DFT results

Calculations on SrAg$_2$RhF$_8$ in P2/m, monoclinic with DFT-r2SCAN yield a silver 4d density of states at the Fermi energy per eV per silver atom of 0.75, a strontium 4d density of states at the Fermi energy per eV per strontium atom of 0.008, a rhodium 4d density of states at the Fermi energy per eV per rhodium atom of 1.56 and a fluorine 2p density of states at the Fermi energy per eV per fluorine atom of 0.15.
Calculations on Ca2RhGe2 in P4/mbm with DFT-r2SCAN yield a calcium 3d density of states at the Fermi energy per eV per calcium atom of 0.23, a rhodium 4d density of states at the Fermi energy per eV per rhodium atom of 0.53, a germanium 4s density of states at the Fermi energy per eV per germanium atom of 0.002 and a germanium 4p density of states at the Fermi energy per eV per germanium atom of 0.32.
With DFT-r2SCAN, we obtain for Sr$_2$AgGa$_7$ in P$\bar{4}$m2, tetragonal a strontium 4d density of states at the Fermi energy per eV per strontium atom of 0.25, a silver 4d density of states at the Fermi energy per eV per silver atom of 0.067, a gallium 4s density of states at the Fermi energy per eV per gallium atom of 0.028 and a gallium 4p density of states at the Fermi energy per eV per gallium atom of 0.24.
Calculations on LiScPtIn in F$\bar{4}$3m, cubic with DFT-r2SCAN yield a scandium 3d density of states at the Fermi energy per eV per scandium atom of 1.29, a platinum 5d density of states at the Fermi energy per eV per platinum atom of 0.26, an indium 5s density of states at the Fermi energy per eV per indium atom of 0.021 and an indium 5p density of states at the Fermi energy per eV per indium atom of 0.81.
Calculations on Sc$_2$MoRh$_5$B$_2$ in P4/mbm, tetragonal with DFT-r2SCAN yield a scandium 3d density of states at the Fermi energy per eV per scandium atom of 0.23, a molybdenum 4d density of states at the Fermi energy per eV per molybdenum atom of 1.72, a rhodium 4d density of states at the Fermi energy per eV per rhodium atom of 0.67 and a boron 2p density of states at the Fermi energy per eV per boron atom of 0.19.
Calculations on Zr2RuAl3 in P63/mmc with DFT-r2SCAN yield a zirconium 4d density of states at the Fermi energy per eV per zirconium atom of 0.97, a ruthenium 4d density of states at the Fermi energy per eV per ruthenium atom of 0.76 and an aluminum 3p density of states at the Fermi energy per eV per aluminum atom of 0.17.
Calculations on Sr$_2$Ru$_2$Rh$_3$B$_4$ in Fmmm, orthorhombic with DFT-r2SCAN yield a strontium 4d density of states at the Fermi energy per eV per strontium atom of 0.24, a ruthenium 4d density of states at the Fermi energy per eV per ruthenium atom of 0.65, a rhodium 4d density of states at the Fermi energy per eV per rhodium atom of 0.45 and a boron 2p density of states at the Fermi energy per eV per boron atom of 0.30.
Calculations on BaSrPtGa in R3m with r2SCAN+rVV10 yield a barium 5d density of states at the Fermi energy per eV per barium atom of 1.10, a strontium 4d density of states at the Fermi energy per eV per strontium atom of 0.80, a platinum 5d density of states at the Fermi energy per eV per platinum atom of 0.38, a gallium 4s density of states at the Fermi energy per eV per gallium atom of 0.072 and a gallium 4p density of states at the Fermi energy per eV per gallium atom of 1.18.
With DFT-r2SCAN, we obtain for LaCoSn5 in P4/mmm a lanthanum 5d density of states at the Fermi energy per eV per lanthanum atom of 0.33, a lanthanum 4f density of states at the Fermi energy per eV per lanthanum atom of 0.13, a cobalt 3d density of states at the Fermi energy per eV per cobalt atom of 0.64, a tin 5s density of states at the Fermi energy per eV per tin atom of 0.069 and a tin 5p density of states at the Fermi energy per eV per tin atom of 0.26.
With DFT-r2SCAN, we obtain for ScCu$_4$Zn$_2$Al in R$\bar{3}$m, rhombohedral a scandium 3d density of states at the Fermi energy per eV per scandium atom of 1.13, a copper 3d density of states at the Fermi energy per eV per copper atom of 0.081, a zinc 3d density of states at the Fermi energy per eV per zinc atom of 0.012 and an aluminum 3p density of states at the Fermi energy per eV per aluminum atom of 0.22.
With DFT-r2SCAN, we obtain for Sc$_4$ZrAl in Cmmm, orthorhombic a scandium 3d density of states at the Fermi energy per eV per scandium atom of 1.13, a zirconium 4d density of states at the Fermi energy per eV per zirconium atom of 0.92 and an aluminum 3p density of states at the Fermi energy per eV per aluminum atom of 0.24.
With DFT-r2SCAN, we obtain for Sc$_2$MnCo$_5$B$_2$ in P4/mbm, tetragonal a scandium 3d density of states at the Fermi energy per eV per scandium atom of 0.22, a manganese 3d density of states at the Fermi energy per eV per manganese atom of 0.29, a cobalt 3d density of states at the Fermi energy per eV per cobalt atom of 0.33 and a boron 2p density of states at the Fermi energy per eV per boron atom of 0.14.
Calculations on Ca$_2$NiRhZn in Imm2, orthorhombic with DFT-r2SCAN yield a calcium 3d density of states at the Fermi energy per eV per calcium atom of 0.21, a nickel 3d density of states at the Fermi energy per eV per nickel atom of 0.47, a rhodium 4d density of states at the Fermi energy per eV per rhodium atom of 0.42 and a zinc 3d density of states at the Fermi energy per eV per zinc atom of 0.014.
Calculations on Y$_2$Pt$_{12}$Si$_7$ in P$\bar{3}$, trigonal with DFT-r2SCAN yield an yttrium 4d density of states at the Fermi energy per eV per yttrium atom of 0.42, a platinum 5d density of states at the Fermi energy per eV per platinum atom of 0.17 and a silicon 3p density of states at the Fermi energy per eV per silicon atom of 0.19.
Calculations on Nb$_2$V$_5$W$_2$ in P$\bar{1}$, triclinic with DFT-r2SCAN yield a niobium 4d density of states at the Fermi energy per eV per niobium atom of 0.66, a vanadium 3d density of states at the Fermi energy per eV per vanadium atom of 1.13 and a tungsten 5d density of states at the Fermi energy per eV per tungsten atom of 0.49.
With DFT-r2SCAN, we obtain for YSc$_2$P$_3$ in P$\bar{3}$m1, trigonal an yttrium 4d density of states at the Fermi energy per eV per yttrium atom of 0.11, a scandium 3d density of states at the Fermi energy per eV per scandium atom of 0.10 and a phosphorus 3p density of states at the Fermi energy per eV per phosphorus atom of 0.081.